Task: estimate the harmonic transition-state theory on r²SCAN+rVV10//rev-vdW-DF2 result for the elementary step SiHN(C(CH3)(NCH3))(CH3)* → SiH* + Me-amd* on the (0001) surface of ruthenium (Me-amd: N,N'-dimethylacetamidinate) (remark: the same calculation in rev-vdW-DF2 missed its lab check on barriers).
Answer: log10 k_fwd (s⁻¹) at 200 °C 10.1, log10 k_fwd (s⁻¹) at 300 °C 10.8, log10 k_fwd (s⁻¹) at 400 °C 11.3 and log10 of the reverse rate constant in s⁻¹ at 300 °C, per site at unit coverages 7.9